Compound & Case & Theory & Remark & Bader charge of the Zn atom [e] & Total Bader charge of the ligands [e] & Outward displacement of the Zn atom [Å] & Length of the Zn atom's shortest bond to the surface [Å] & Number of the Zn atom's remaining bonds to the surface \\
\hline
ZnF2(110) & top Zn atom (originally bonded to 5 F) carrying 2 tfac (the surface has 2 F fewer; tfac = trifluoroacetylacetonate), 1.65 nm² cell & r2SCAN+rVV10 & a state may be metastable & 1.51 & -1.39 & 0.26 & 2.00 & 4 \\